DFT results

## reaction Al(dmap)I* → Al(dmap)* + I* on Al-terminated θ-CuAl2(001), dmap: 1-dimethylamino-2-propoxide
harmonic transition-state theory on RPBE//rev-vdW-DF2 results
200 °C forward rate constant, log10(k/s⁻¹): 8.7
300 °C forward rate constant, log10(k/s⁻¹): 9.4
400 °C forward rate constant, log10(k/s⁻¹): 9.8